Calculated properties

DFT (PBEsol) run on MoZn₇ (Fm-3m, no. 225) finished: elastic shear modulus = 51 GPa, E = 134 GPa
r2SCAN meta-GGA run on SrYNi (Cmcm, no. 63) finished: elastic shear modulus = 12 GPa, E = 32 GPa
r2SCAN meta-GGA run on xenotime YPO₄ finished: elastic shear modulus = 65 GPa, E = 171 GPa
r2SCAN meta-GGA run on MgAs₂O₆ (P-31m, no. 162) finished: elastic shear modulus = 91 GPa, E = 227 GPa
r2SCAN+rVV10 run on wurtz-stannite Cu₂MgSiS₄ finished: elastic shear modulus = 31 GPa, E = 82 GPa
DFT (PBEsol) run on Ta₂V₃Si (P6₃/mmc, no. 194) finished: elastic shear modulus = 80 GPa, E = 214 GPa
r2SCAN meta-GGA run on La₅Si₃ (I4/mcm, no. 140) finished: elastic shear modulus = 29 GPa, E = 74 GPa
r2SCAN meta-GGA run on Y4SnN3 (P63/mmc) finished: elastic shear modulus = 86 GPa, E = 210 GPa